Calculated properties

formula, space group, case, experimental value, method, result
SrTeO4(010), "Pbcn, orthorhombic", -, -, DFT-r2SCAN, γ_surf 0.68 J m-2
Sc4ZrN4, "Cm, monoclinic", spin-orbit: if heavy, -, isotropic Eliashberg theory in r2SCAN, superconducting critical temperature Tc from the isotropic Eliashberg equations 0.1 K
KNaO, "P4/nmm, tetragonal", -, -, G0W0 from r2SCAN, "theoretical Eg,dir − Eg (G0W0, no excitonic effects) 0.11 eV"
Bi3AlS6, "Cmc2_1, orthorhombic", -, -, "AMSET without the carriers' screening of phonons (r2SCAN's bands fitted to HSE06's, with spin-orbit coupling)", "hole mobility at 600 K (AMSET) 2 cm2/V·s; peak thermoelectric power factor (PF) for holes calculated with AMSET at 600 K 8.4 μW/(cm K²); Seebeck coefficient calculated with AMSET at 600 K and a hole concentration of 10¹⁹ cm⁻³ 555 μV K⁻¹; dimensionless figure of merit at 600 K, optimized over hole concentration, for an assumed phonon thermal conductivity 0.43; μh (AMSET, 600 K, second-best axis) 2 cm2/V·s; polar optical phonon scattering rate of holes in the pure crystal at 600 K 398.9 per ps"
CaMnO2, "R-3m, rhombohedral", temperature: 300, -, "Boltzmann equation in PET-OMat, on a structure that the potential relaxed and DFT didn't", "coherence fraction κC/κL at 300 K (MLIP, BTE) 4.60 %; proportion of heat-carrying phonon scattering due to 4-phonon interactions at 300 K (Peierls-Boltzmann equation, machine-learning force field) 11.2 %; thermal-conductivity-weighted median phonon mean free path at 300 K from the BTE with a machine-learning interatomic potential 10.0 nm; κL along a at 300 K (MLIP, BTE) 8.47 W m-1 K-1; bb component of the lattice thermal conductivity tensor at 300 K (BTE with MLIP force constants) 8.47 W m-1 K-1; c-axis lattice thermal conductivity at 300 K from the Boltzmann transport equation with a machine-learned potential 6.38 W m-1 K-1"
Ca3Pt3Al, Cmcm, -, -, DFT-r2SCAN, heat of formation -1.03 eV atom⁻¹
RbCd4As3(0001), "R-3m, rhombohedral", -, -, r2SCAN+rVV10, work function 1.27 eV
Ag2Au9In, "C2/m, monoclinic", -, -, "phonons alone in r2SCAN, at 300 K", electron MFP at 300 K from r²SCAN 16.7 nm
Sr2Nb2O7, "Cmc2_1, orthorhombic", -, "refractive index 2.17 (at 589 nm, greatest principal value)", "r2SCANh, of the electrons alone, at long wavelengths", birefringence Δn 0.111; optical refractive index 2.037
Ag7Al3(102), "Amm2, orthorhombic", -, -, DFT-r2SCAN, γ_surf 1.01 J m-2
SrZnAsF, P4/nmm, -, -, r2SCAN+rVV10, net magnetic moment μ 0.00 μB/atom
AgHg2BS4, "Pmn2_1, orthorhombic", -, -, an optimally tuned hybrid (PBE-based), short-range HFX fraction αSR (tuned) 23.9 %; spread of the Wannier function used for tuning 2.21 Å²
Ni5Al2Ge, "Cmmm, orthorhombic", spin-orbit: if heavy, -, isotropic Eliashberg theory in r2SCAN, superconducting critical temperature Tc from the isotropic Eliashberg equations 0.0 K
BaNd2ZnS5, "I4/mcm, tetragonal", "temperature: 300, mass of: Ba, mass: 40.0", -, "Boltzmann equation in r2SCAN, with Ba's mass set to 40", "average lattice thermal conductivity at 300 K (BTE, r2SCAN) with the atomic mass of one element changed 1.60 W m-1 K-1; largest eigenvalue of κ_lat (r2SCAN, phonon BTE, T = 300 K, one element's mass altered) 1.60 W m-1 K-1; lowest directional κL at 300 K (r2SCAN, phonon BTE, mass of one element altered) 1.60 W m-1 K-1; κ_lat anisotropy ratio (max/min) at 300 K from the r2SCAN phonon BTE with mass substitution on a single element 1.00; direction-averaged κL at 300 K without isotope scattering (r2SCAN phonon BTE, modified atomic mass for one element) 1.61 W m-1 K-1; mean phonon Γ/ω at 300 K (r2SCAN BTE, atomic mass of one species altered) 3.10 %"
SrTi2As2O, "P4/mmm, tetragonal", -, -, DFT-PBEsol, density ρ 5.27 g/cm3; E_compound − E_competing phases 29 meV atom⁻¹; total DOS at the Fermi energy 0.58 per eV per atom
SrAs2S4, "P1, triclinic", -, -, DFT-r2SCAN, net magnetic moment μ 0.00 μB/atom